First-principles data

Formula	Symmetry	System	Functional	Result
Ba2Yb(BO3)2Cl	P21/m	at 300 K	DFT-r2SCAN	a-axis phonon thermal conductivity κ_ph 1.8 W/m-K; κ_ph ∥ b 1.9 W/m-K; lattice thermal conductivity along the c axis 1.3 W/m-K
Ba2LaAlS5	Cmc21	at a temperature of 600 K	r2SCAN+rVV10	lattice thermal conductivity κ_L 1.2 W/m-K; monoisotopic lattice thermal conductivity 1.2 W/m-K; lattice thermal conductivity of a polycrystal with 100 nm grains 0.98 W/m-K; thermal diffusivity of the lattice 0.78 mm²/s; constant-volume heat capacity 1.49 MJ/(m³ K); heat-capacity-weighted anharmonic linewidth (% of frequency) 4.0
Bi2NiGaO6	R3	at a temperature of 600 K	r2SCAN+U	lattice thermal conductivity κ_L 2.4 W/m-K; monoisotopic lattice thermal conductivity 2.4 W/m-K; lattice thermal conductivity of a polycrystal with 100 nm grains 1.9 W/m-K; thermal diffusivity of the lattice 0.74 mm²/s; constant-volume heat capacity 3.22 MJ/(m³ K); heat-capacity-weighted anharmonic linewidth (% of frequency) 7.9
perovskite gadolinium indate	-	at a temperature of 300 K	DFT-r2SCAN	a-axis phonon thermal conductivity κ_ph 1.9 W/m-K; κ_ph ∥ b 1.8 W/m-K; lattice thermal conductivity along the c axis 1.7 W/m-K